DFT results

HSE06 ΔSCF on r2SCAN geometries gives Si at the Ga position adjacent to Li at the Ga position in wurtzite GaN (charge -1, atom: Si with 4 N at 1.72 to 1.80 Å, part of the defect) (remark: such values missed their lab check; the frozen core may make Si's shifts 10 to 20% too large) a ΔE_B(Si 2p) relative to Si_Ga (q = +1) of -1.03 eV.
LAK ΔSCF on r2SCAN geometries gives a Si atom (bonded to 3 O at 1.63 to 1.65 Å and 1 Si at 2.41 Å; 1.5 Å from the defect's centre; 3.0 Å into the amorphous SiO2 from the electrode's outer plane) at an O vacancy (3.9 Å into the amorphous SiO2 from the electrode's outer plane) in a stack of amorphous SiO2 between TaN(001) electrodes with 4.0 more O per nm² (remark: atoms' shifts narrowly missed their lab check; one small model of the interface; the frozen core made Si's shifts 12% too large in test molecules) a defect-induced shift in the Si 2p binding energy of the same atom of -0.44 eV.
r2SCAN ΔSCF gives an O vacancy adjacent to Si at the La position in hexagonal La2O3 in P-3m1 (charge +1, on the O site with 4 La at 2.37 to 2.45 Å, atom: Si with 3 O at 1.71 to 1.74 Å, part of the defect) (remark: such values missed their lab check; the frozen core may make Si's shifts 10 to 20% too large) a ΔE_B(Si 2p) relative to Si_La (q = +1) of -1.25 eV, an initial-state Si 2p binding-energy shift with respect to the Si_La defect with charge +1 of -0.50 eV and a final-state screening term in ΔE_B(Si 2p) relative to Si_La(q = +1) of -0.75 eV.
PBEsol ΔSCF on HSE06 geometries gives a Si atom (bonded to 1 H at 1.50 Å, 2 Si at 2.34 to 2.35 Å and 1 Ge at 2.40 Å; bonded to the added H; 1.5 Å into the Si0.75Ge0.25 from the Si0.75Ge0.25/SiO2 interface at the channel's upper face) at a Si vacancy with added 3 H (charge -1; 3.2 Å into the Si0.75Ge0.25 from the Si0.75Ge0.25/SiO2 interface at the channel's upper face) in a stack of HfO2/SiO2 on Si0.75Ge0.25(001) strained to Si (remark: atoms' shifts narrowly missed their lab check; one small model of the interface; the alloy is an ordered stand-in; the frozen core made Si's shifts 12% too large in test molecules) a defect-induced shift in the Si 2p binding energy of the same atom of -0.45 eV, an initial-state part of the defect-induced Si 2p BE shift (same atom, with vs. without the defect) of -0.62 eV and a final-state (screening) contribution to the Si 2p binding energy shift relative to the same atom in the defect-free structure of 0.17 eV.
LAK ΔSCF on r2SCAN geometries gives a Si atom (bonded to 3 O at 1.64 to 1.65 Å and 1 N at 1.67 Å; bonded to the added N; 3.6 Å into the amorphous SiO2 from the electrode's outer plane) at N on O's site (2.1 Å into the amorphous SiO2 from the electrode's outer plane) in a stack of amorphous HfO2/amorphous SiO2 stack sandwiched between TiN(001) electrodes with 1.7 additional oxygen atoms/nm² (remark: atoms' shifts narrowly missed their lab check; one small model of the interface; the stack has a lower, rebuilt form; the shift's zero is unsure by a few tenths of an eV; the frozen core made Si's shifts 12% too large in test molecules) an E_B(Si 2p) − ⟨E_B⟩(Si 2p in defect-free amorphous SiO2, 3–5.5 Å from the metal) of -1.47 eV.
HSE06 ΔSCF predicts that a Si atom (bonded to 1 O at 1.61 Å and 3 N at 1.69 to 1.82 Å; bonded to the added O; 2.3 Å into the amorphous Si3N4 from the interface) at interstitial O (charge -2; 2.6 Å into the amorphous Si3N4 from the interface) in a stack of SiO2 on Si3N4 (remark: atoms' shifts narrowly missed their lab check; one small model of the interface; the frozen core made Si's shifts 12% too large in test molecules) has a Si 2p CLS vs. mean BE inside defect-free a-Si3N4 of -0.49 eV.
PBEsol ΔSCF on HSE06 geometries gives a Si atom (bonded to 1 H at 1.46 Å and 3 O at 1.60 to 1.66 Å; bonded to the added H; 1.4 Å into the amorphous SiO2 from the interface) at interstitial H (charge -1; 1.5 Å into the amorphous SiO2 from the interface) in a stack of monoclinic HfO2(001) on amorphous SiO2 (remark: atoms' shifts narrowly missed their lab check; one small model of the interface; atoms move off their sites; the frozen core made Si's shifts 12% too large in test molecules) a defect-induced shift in the Si 2p binding energy of the same atom of -0.90 eV, an initial-state part of the defect-induced Si 2p BE shift (same atom, with vs. without the defect) of -0.95 eV and a final-state (screening) contribution to the Si 2p binding energy shift relative to the same atom in the defect-free structure of 0.05 eV.
PBEsol ΔSCF on HSE06 geometries gives a Si atom (bonded to 4 Si at 2.36 to 2.39 Å; 5.6 Å from the defect's centre; 1.8 Å into the Si from the Si/SiO2 interface at the channel's upper face) at interstitial H (charge -1; 1.4 Å into the amorphous SiO2 from the Si/SiO2 interface at the channel's upper face) in a stack of HfO2 on Si(001) with an interfacial SiO2 layer (remark: atoms' shifts narrowly missed their lab check; one small model of the interface; the frozen core made Si's shifts 12% too large in test molecules) a Si 2p XPS chemical shift from the mean binding energy inside the defect-free silicon of -0.29 eV, an initial-state contribution to the Si 2p core-level shift relative to the mean line position inside the defect-free Si of -0.40 eV and a Si 2p final-state shift, referenced to the mean peak position in the interior of the pristine Si of 0.11 eV.
PBEsol ΔSCF on HSE06 geometries predicts that a Si atom (bonded to 1 H at 1.42 Å and 3 O at 1.61 to 1.66 Å; bonded to the added H; 1.1 Å into the amorphous SiO2 from the interface) at an O vacancy with added 2 H (charge 0; 0.3 Å into the amorphous SiO2 from the interface) in a stack of o-Hf0.5Zr0.5O2(100) on a-SiO2 (remark: atoms' shifts narrowly missed their lab check; one small model of the interface; the alloy is an ordered stand-in; atoms move off their sites; the frozen core made Si's shifts 12% too large in test molecules) has a defect-induced shift in the Si 2p binding energy of the same atom of -0.43 eV, an initial-state part of the defect-induced Si 2p BE shift (same atom, with vs. without the defect) of -0.39 eV and a final-state (screening) contribution to the Si 2p binding energy shift relative to the same atom in the defect-free structure of -0.04 eV.
HSE06 ΔSCF predicts that a Si atom (bonded to 1 O at 1.87 Å and 3 Si at 2.34 to 2.38 Å; 2.5 Å from the defect's centre; 0.8 Å into the Si0.75Ge0.25 from the interface) at interstitial H (charge +1; 1.2 Å into the amorphous SiO2 from the interface) in a stack of Si0.75Ge0.25(110)/SiO2 heterostructure with the Si0.75Ge0.25 epitaxially strained to Si (remark: atoms' shifts narrowly missed their lab check; one small model of the interface; the frozen core made Si's shifts 12% too large in test molecules) has a ΔE_B(Si 2p) with respect to the mean E_B inside the Si0.75Ge0.25 without the defect of 1.68 eV.
HSE06 ΔSCF on r2SCAN geometries gives Si at the Ga position adjacent to Li at the Ga position in β-Ga2O3 (charge -1, on the Ga site with 4 O at 1.84 to 1.87 Å and the Ga site with 6 O at 1.94 to 2.07 Å, atom: Si with 4 O at 1.61 to 1.68 Å, part of the defect) (remark: such values missed their lab check; the frozen core may make Si's shifts 10 to 20% too large) a ΔE_B(Si 2p) relative to Si_Ga (q = +1) of -0.84 eV.
r2SCAN ΔSCF on HSE06 geometries gives a Si atom (bonded to 1 N at 1.75 Å, 1 S at 2.16 Å and 2 Si at 2.34 to 2.36 Å; bonded to the added S; 1.2 Å into the Si from the interface) at a regular Si-Si bond with added S (charge 0; 0.9 Å into the Si from the interface) in a stack of crystalline Si(001) with a nitrided SiO2 overlayer (remark: atoms' shifts narrowly missed their lab check; one small model of the interface; the frozen core made Si's shifts 12% too large in test molecules) a defect-induced shift in the Si 2p binding energy of the same atom of 0.39 eV.